[PET-MAD-S 1.6 (machine-learned potential)] hexagonal YZn2Al (P6_3/mmc, #194): bulk modulus = 71 GPa
[PET-MAD-S 1.6 (machine-learned potential)] cubic MgZrRuRh (P-43m, #215): bulk modulus = 134 GPa
[PBEsol] BaAu3Si (P4/nmm): bulk modulus = 85 GPa
[vdW-DF2] InHO (P-1): bulk modulus = 23 GPa
[PET-OMat-S (machine-learned potential)] tetragonal AuInGeSe4 (I-4, #82): bulk modulus = 29 GPa
[rVV10] monoclinic C5H5I3GaN (P2_1/c, #14), at the lattice parameters of C5H5Br3GaN: bulk modulus = 26 GPa
[PET-OMat-S (machine-learned potential)] tetragonal AgCo4 (I4/m, #87): bulk modulus = 160 GPa
[r2SCAN] rhombohedral MgSn3C4N8 (R-3m, #166): bulk modulus = 71 GPa
[PBEsol] B2 MgLa (Pm-3m): bulk modulus = 37 GPa
[r2SCAN] tetragonal Mn4FePtNi4 (P4mm, #99): bulk modulus = 164 GPa
[r2SCAN] tetragonal ScAg5As (P4/mmm, #123), at the lattice parameters of ScPd5As: bulk modulus = 205 GPa
[PET-MAD-S 1.6 (machine-learned potential)] monoclinic Sc2InAgSe4 (P2/m, #10): bulk modulus = 50 GPa
[SevenNet-l3i5 (machine-learned potential)] rhombohedral Au3AsSe3 (R3c, #161): bulk modulus = 26 GPa
[r2SCAN] tetragonal Ca2BiI (P4/mmm, #123): bulk modulus = 32 GPa
[r2SCAN] Heusler MnIr2Ga: bulk modulus = 238 GPa
[HSE06] orthorhombic MgLa3S (Pmmm, #47): bulk modulus = 33 GPa
[PET-MAD-S 1.6 (machine-learned potential)] W16AgAu (C2/m): bulk modulus = 238 GPa
[rVV10] monoclinic NbMn2O6 (C2/m, #12): bulk modulus = 58 GPa
[r2SCAN] Ti2Ag2CoCuAl2 (P-4m2) (remark: doubtful): bulk modulus = 137 GPa
[vdW-DF] trigonal HfPd2O6 (P-31m, #162): bulk modulus = 181 GPa
[rVV10] triclinic C9H11NS3 (P1, #1): bulk modulus = 12 GPa
[PBEsol] tetragonal Os4IrCoSi2 (P-4m2, #115): bulk modulus = 342 GPa
[MACE-MPA-0 (machine-learned potential)] tetragonal ordered Ba0.5Ca0.5SnO3 (P4/mmm, #123): bulk modulus = 142 GPa
[SevenNet-l3i5 (machine-learned potential)] Co3PtCu3 (R3m): bulk modulus = 210 GPa